Calculated properties

At the r2SCAN+rVV10 level, La6Si2BiTe3 (space group C2/m) shows a band center ε_6s − EF of occupied Bi states of -10.61 eV, a Bi 6p orbital occupancy per atom of 3.6, a band center ε_6p − EF of occupied Bi states of -2.04 eV, a Te 5s orbital occupancy per atom of 1.6, a band center ε_5s − EF of occupied Te states of -11.68 eV and a Te 5p orbital occupancy per atom of 4.5.